Calculated properties

Cr$_{2}$TiHf$_{3}$Si$_{4}$ (Amm2, No. 38) was studied in MS1, where its electronic DOS in a window of about ±0.2 eV centered on the Fermi energy equals 0.433 states/eV per atom.
Ga2PN (Pmc21) was studied in evGW0@r2SCAN, where its computed energy gap equals 1.27 eV.